{"compound": "TaMoSi2N5", "space_group": "P-6m2", "system": "compare: mixture", "method": "BEEF-vdW", "energy of formation ΔEf at the BEEF-vdW level [eV atom⁻¹]": -0.850, "σ(ΔEf) over the BEEF-vdW ensemble [eV atom⁻¹]": 0.162, "ensemble uncertainty of the reaction energy for formation from the competing phases [meV atom⁻¹]": 5, "fraction of ensemble samples in which its formation from the competing phases is energetically favourable [%]": 0.00}
{"compound": "Mn4Sn3", "space_group": "Pnma", "method": "r²SCAN", "maximum local magnetic moment [Bohr magnetons]": 3.85, "magnetization [T]": 1.24, "magnitude of the spin polarization at the Fermi level [%]": 30, "energetic preference for ferromagnetism over the lowest-lying alternative ordering [meV per magnetic atom]": 19}